Calculated properties

monoclinic ZrO2 in P21/c, Ge on Zr's site next to Ge on Zr's site, charge +1, spin 1/2, about Ci symmetry, nucleus: Ge with 5 O at 1.82 to 1.96 Å, part of the defect, 1.85 Å from the atom with the most spin, mean of 2 alike | DD-PBE0 on HSE06 geometries | site spin magnetisation (Voronoi-cell integration): -0.009 electrons
wurtzite AlN alloyed with Be and Ge at 4.17% and 4.17% of the cation sites, respectively, unstressed, one Al44Be2Ge2N48 SQS, +P to −P along the lowest unconstrained path located, 48 f.u. switched | GGA-PBEsol (remark: not checked against measurements) | ΔE_sw (switching barrier): 89.9 meV per formula unit
beta-SiC, Pt-for-Si substitution, 3C polytype, charge -1, spin 3/2, about Td symmetry, nucleus: Pt with 4 C at 2.07 Å, part of the defect and with the most spin | DD-PBE0 on HSE06 geometries (remark: transition-metal guests' couplings missed their lab check; the orbital term is left out, and may be large) | axial hyperfine parameter b for platinum-195 (defined by A∥ = a + 2b): 0.00 MHz
an α-In2Se3-type monolayer of AlInTe3 (Te-Al-Te-In-Te from the bottom), the polar form is the one with its fourfold metal below, in a form that is polar, but stacked as AbBaC, on the polar form's lattice | GGA-PBEsol (remark: not checked against measurements; the gap closes away from the polar form, so it's sensitive to the k-mesh) | relative energy (polar phase set to zero): 2.39 meV per 5-atom cell
the aqueous cleavage of the Si-O bond of Si(OSiH3)3-OH (a cluster model of SiO2) by water (helped by NH3), 3 further explicit waters, etchant at 1 mol/L, associative path | ωB97M-V/SMD//B3LYP-D4 (remark: this method missed its lab check; in ωB97M-V/SMD it lies below a neighboring minimum, so is no barrier from that side) | Gibbs free energy change from the isolated reactants to the second transition state (hydrogen transfer) at 25 °C: 45.5 kJ/mol
zinc-blende SiGe in F-43m, Zn on Si's site, an ordered alloy, charge 0, spin 1, about C3v symmetry, nucleus: Ge with 3 Si at 2.37 to 2.40 Å and 1 Zn at 2.46 Å, with the most spin, mean of 3 alike | HSE (remark: probably depends on the cell's size; the isotropic part lacks core polarization) | ⁷³Ge isotropic HF parameter a: -11.4 MHz | ⁷³Ge dipolar hyperfine constant T (A∥ = a_iso + 2T): -4.84 MHz
α-cristobalite SiO2(101) with 2.4 OSiMe3 and 2.4 OH per nm², reaction O-H* + WF6 → O-WF5* + HF (first ligand exchange), 1.63 nm² cell | RPBE//r2SCAN+rVV10 (remark: r2SCAN+rVV10 missed its lab check on barriers) | reaction barrier with respect to the adsorbed initial state: 1.59 eV | transition-state energy relative to the separated reactants: 2.31 eV | reverse barrier from the adsorbed products: 1.28 eV | largest energy rise from any state to any later state along the reaction coordinate, including product desorption: 2.31 eV
amorphous HfO2/amorphous In2O3 heterostructure, O atom (bonded to 2 In at 2.06 to 2.10 Å and 1 Hf at 2.17 Å; 4.1 Å from the defect's centre; 1.4 Å into the amorphous In2O3 from the interface) at Al on In's site with added H (charge +1; 1.0 Å into the amorphous HfO2 from the interface) in a stack | r2SCAN ΔSCF on HSE06 geometries (remark: atoms' shifts narrowly missed their lab check; one small model of the interface) | O 1s CLS vs. mean BE inside defect-free a-In2O3: 0.01 eV
amorphous SiO2 with a monoclinic HfO2(001) overlayer, O vacancy with added 2 H (charge +4; 0.5 Å into the amorphous SiO2 from the interface; nearest its centre are H at 0.9 Å, O at 1.5 Å and O at 2.1 Å) in a stack | PBEsol on HSE06 geometries (remark: atoms' shifts narrowly missed their lab check; one small model of the interface; atoms move off their sites; the passivant doesn't stay bonded at the defect) | initial-state O 1s binding energy shift due to the defect, for a single atom 1.5 Å from the defect centre: 3.32 eV | initial-state O 1s binding energy shift due to the defect, for a single atom 2.1 Å from the defect centre: 1.14 eV | initial-state O 1s binding energy shift due to the defect, for a single atom 2.3 Å from the defect centre: 0.89 eV | initial-state Si 2p binding energy shift due to the defect, for a single atom 2.8 Å from the defect centre: 1.77 eV | initial-state O 1s binding energy shift due to the defect, for a single atom 2.9 Å from the defect centre: 1.06 eV | initial-state O 1s binding energy shift due to the defect, for a single atom 3.2 Å from the defect centre: 1.56 eV
Ni2Al3 in P-3m1, trigonal, Mo diffusion via vacancies, at an Al lattice site with a paired Al vacancy, rich limits bounded by the pure elements or by spontaneously forming vacancies, no competing compounds included | RPBE on r2SCAN geometries (remark: the same calculation in r2SCAN missed its lab check; diffusion in real samples may be far faster) | activation energy of diffusion with equilibrium vacancies, Ni-rich: 2.59 eV | activation energy of diffusion with equilibrium vacancies, Al-rich: 3.58 eV
Mo(110) with 8.0 F per nm² on its terrace, etch step *MoF5 + *F → MoF6(g) (the Mo is an adatom, and takes F from the terrace), 1.12 nm² cell | r2SCAN+rVV10 (remark: not checked against measurements; the product is barely a minimum) | energy change of the surface reaction up to the adsorbed products, without desorption: 1.21 eV | reaction energy of the product desorption step: 3.54 eV
reaction Sc(Me-amd)Cp2* → Sc(CH3NC(CH3)NCH2)Cp2* + H* on Sc/Si-terminated ScSi(010) (axes c < a < b), Me-amd: N,N'-dimethylacetamidinate | RPBE//rev-vdW-DF2 (remark: further bonds break past the saddle) | apparent activation energy relative to the gas-phase reactant: 1.16 eV
hydroxyl-terminated α-Al2O3(0001) (15.3 μ-OH/nm²), band of the O-H stretch of hydrogen-bonded OH bonded to two Al (the higher in wavenumber of 2 such; one mode per cell) at the reacting site before the step O-H* + O-HfCl3* → (O)2HfCl2* + HCl (earlier: HfCl4 binds at O-H and loses Cl as HCl), cell area 1.4 nm² | GGA-PBEsol | mean internuclear distance r of the bonds taking part in the stretch: 0.979 Å
Si3H8 adsorbed on the CH3-precovered Si-terminated TaSi2(10-12) surface (7.9 CH3/nm²), surface cell area 1.53 nm² | rev-vdW-DF2 (remark: this method missed its lab check on clean surfaces; the surface itself rearranges; the layer rearranges into a lower form than its reference; an adsorbed state may be short-lived; it may split as it lands; the layer has a lower arrangement that the search missed) | adsorption energy, with more negative values meaning stronger binding: -0.40 eV
gas-phase dissociative electron attachment e⁻ + MgCp(SiH3) → Mg(SiH3) + Cp⁻ | PBE0-D3(BJ)//ωB97X-D3(BJ) (remark: not checked against measurements) | 0 K thermochemical threshold energy: 1.78 eV
Zn-Zr codoped zincblende Al0.75Sc0.25N with 8.33% and 8.33% of the cations replaced, respectively, zero stress, one Al28Sc12Zr4Zn4N48 special quasirandom structure (SQS) | HSE06 on r2SCAN+rVV10 geometries (remark: not checked against measurements) | ΔE relative to wurtzite: 110.0 meV per formula unit